ordered TiTa₂.₅Nb₀.₅ (I4/mmm), neutral Ta-on-Nb antisite, 32-atom supercell, referenced to the pure elements / r²SCAN+SOC (remark: doubtful: it includes the strain energy of another functional's geometry) / E_form 0.01 eV
SrZn₄Si₃ (P4/mmm), neutral Si-on-Zn antisite, 32-atom supercell, referenced to the pure elements / DFT (r2SCAN) / E_form 1.00 eV